Relaxed structures from a DFT study of the ligand transfer F* + HCl → Cl* + HF, which hands Cl to a top Hf atom (originally bonded to 6 F) on amorphous HfF4

They can include metastable forms and reference structures, such as a clean host or a free molecule. Learned potentials proposed many of the starting structures, and made any amorphous part.

A slab (ClF84HHf21), relaxed in r2SCAN+rVV10 with the first 41 atoms held:
107
Lattice="11.8 0 0 0 11.8 0 0 0 25" pbc="T T F"
F 5.717 9.584 6
F 1.492 7.548 6.907
F 9.397 2.659 7.144
F 1.214 11.111 7.293
F 5.964 4.958 7.647
F 2.848 3.16 7.697
F 9.274 11.02 7.718
F 5.382 11.571 7.737
F 3.58 6.214 7.822
F 3.494 8.928 7.803
Hf 5.394 9.531 7.841
F 5.854 7.575 8.051
F 11.416 1.073 8.326
F 5.754 2.096 8.572
F 0.294 3.442 8.555
F 7.288 9.639 8.612
F 8.407 6.707 8.658
Hf 2.073 7.484 8.687
Hf 10.201 2.698 8.822
F 10.072 4.825 8.817
F 11.653 7.276 8.796
F 3.118 0.094 8.944
F 1.584 5.478 9.087
Hf 5.205 5.897 9.073
Hf 1.021 11.507 9.11
F 1.482 9.423 9.271
Hf 2.189 3.504 9.42
Hf 8.826 10.73 9.517
Hf 5.036 0.693 9.615
F 9.318 0.978 9.594
F 9.474 8.8 9.646
Hf 9.971 6.732 9.745
F 4.931 10.3 9.732
F 11.016 10.793 9.744
F 8.427 3.249 9.844
F 3.878 7.447 9.807
F 1.375 1.622 9.867
F 7.02 11.754 9.894
F 3.743 4.77 10.005
F 3.712 2.307 10.123
F 6.196 4.356 10.172
F 6.274 6.861 10.501
F 10.855 2.775 10.879
F 1.641 7.388 10.873
F 10.905 5.317 10.989
F 1.722 11.22 11.131
F 6.031 1.935 11.162
F 1.308 3.77 11.306
F 8.648 6.608 11.29
F 11.041 7.723 11.326
F 7.403 8.922 11.41
F 4.155 0.248 11.485
Hf 7.351 3.415 11.552
F 9.033 11.067 11.597
F 8.416 1.67 12.031
F 11.303 0.39 12.125
F 9.147 4.098 12.24
F 6.863 5.197 12.382
Hf 6.968 7.319 12.411
Hf 11.357 4.006 12.487
F 2.312 9.246 12.517
F 4.917 7.186 12.599
F 0.725 5.717 12.725
Hf 0.807 7.777 12.677
Hf 2.87 11.179 12.792
F 11.537 9.542 12.861
F 4.658 10.117 12.861
F 2.404 1.402 13.031
Hf 9.69 0.513 13.123
F 4.24 4.47 13.297
F 10.553 2.396 13.457
F 6.755 2.937 13.494
F 2.539 6.965 13.627
F 8.531 7.143 13.717
F 1.159 3.418 13.762
F 11.004 7.247 13.848
F 6.711 8.903 13.773
F 4.602 1.45 13.894
F 6.57 11.593 13.898
F 9.465 10.482 14.039
F 1.264 11.127 14.034
F 10.586 4.929 14.149
Hf 3.11 2.916 14.337
F 6.219 6.411 14.403
Hf 4.23 6.271 14.488
F 8.384 1.27 14.642
F 1.026 8.629 14.698
F 10.934 0.306 14.803
Hf 5.464 10.098 14.807
F 3.584 10.96 14.78
F 4.344 8.401 14.903
Hf 11.417 10.093 14.939
Hf 6.399 1.656 15.076
F 2.847 4.768 15.176
Hf 9.727 6.496 15.325
F 4.954 3.13 15.459
F 10.19 8.641 15.654
F 2.522 1.983 15.838
Cl 8.339 4.661 15.896
F 5.577 11.795 16.039
H 7.5 8.276 16.348
F 6.577 9.338 16.263
F 4.434 6.315 16.355
F 8.121 7.504 16.448
F 11.07 6.291 16.618
F 0.227 10.453 16.674
F 6.994 2.059 16.798

A slab (ClF84HHf21), relaxed in r2SCAN+rVV10 with the first 41 atoms held:
107
Lattice="11.8 0 0 0 11.8 0 0 0 25" pbc="T T F"
F 5.717 9.584 6
F 1.492 7.548 6.907
F 9.397 2.659 7.144
F 1.214 11.111 7.293
F 5.964 4.958 7.647
F 2.848 3.16 7.697
F 9.274 11.02 7.718
F 5.382 11.571 7.737
F 3.58 6.214 7.822
F 3.494 8.928 7.803
Hf 5.394 9.531 7.841
F 5.854 7.575 8.051
F 11.416 1.073 8.326
F 5.754 2.096 8.572
F 0.294 3.442 8.555
F 7.288 9.639 8.612
F 8.407 6.707 8.658
Hf 2.073 7.484 8.687
Hf 10.201 2.698 8.822
F 10.072 4.825 8.817
F 11.653 7.276 8.796
F 3.118 0.094 8.944
F 1.584 5.478 9.087
Hf 5.205 5.897 9.073
Hf 1.021 11.507 9.11
F 1.482 9.423 9.271
Hf 2.189 3.504 9.42
Hf 8.826 10.73 9.517
Hf 5.036 0.693 9.615
F 9.318 0.978 9.594
F 9.474 8.8 9.646
Hf 9.971 6.732 9.745
F 4.931 10.3 9.732
F 11.016 10.793 9.744
F 8.427 3.249 9.844
F 3.878 7.447 9.807
F 1.375 1.622 9.867
F 7.02 11.754 9.894
F 3.743 4.77 10.005
F 3.712 2.307 10.123
F 6.196 4.356 10.172
F 6.27 6.863 10.52
F 10.857 2.76 10.877
F 1.656 7.366 10.862
F 10.888 5.307 10.992
F 1.711 11.214 11.128
F 6.031 1.934 11.163
F 1.305 3.759 11.305
F 8.659 6.655 11.312
F 11.065 7.726 11.289
F 4.136 0.251 11.476
F 7.374 8.942 11.484
Hf 7.35 3.414 11.553
F 9.024 11.06 11.598
F 8.418 1.667 12.026
F 11.293 0.373 12.131
F 9.153 4.092 12.252
F 6.88 5.2 12.38
Hf 11.36 3.984 12.476
Hf 6.957 7.324 12.454
F 2.298 9.233 12.507
F 4.912 7.164 12.618
F 0.707 5.699 12.714
Hf 0.814 7.764 12.651
F 11.519 9.512 12.849
Hf 2.866 11.169 12.79
F 4.628 10.125 12.868
Hf 9.678 0.5 13.127
F 2.381 1.382 13.055
F 4.219 4.471 13.298
F 10.559 2.379 13.455
F 6.76 2.943 13.494
F 2.514 6.928 13.6
F 4.604 1.473 13.846
F 1.16 3.417 13.758
F 8.502 7.095 13.783
F 10.972 7.212 13.768
F 6.659 8.861 13.883
F 9.462 10.457 14.037
F 1.229 11.088 14.024
F 6.579 11.551 13.987
F 10.6 4.876 14.188
Hf 3.112 2.911 14.335
F 6.201 6.358 14.425
Hf 4.208 6.274 14.504
F 8.386 1.277 14.628
F 0.987 8.579 14.688
F 10.919 0.288 14.81
F 3.519 10.96 14.786
F 4.242 8.373 14.87
Hf 5.396 10.087 14.893
Hf 11.4 10.074 14.921
Hf 6.388 1.642 15.07
F 2.845 4.767 15.194
Hf 9.827 6.47 15.3
F 4.948 3.122 15.457
F 10.178 8.567 15.625
F 2.519 1.99 15.842
F 5.447 0.1 16.035
Cl 8.331 4.699 15.979
F 4.487 6.289 16.37
F 6.162 9.415 16.478
F 11.167 6.251 16.592
F 8.205 7.401 16.57
H 7.586 6.689 16.686
F 0.173 10.391 16.677
F 7.027 2.081 16.77
